Formula & Symmetry & Functional & Mean imaginary part of the interband dielectric function from 800 to 2500 nm \\
\hline
MnFeSi & P$\bar{6}$2m, hexagonal & r²SCAN & 25 \\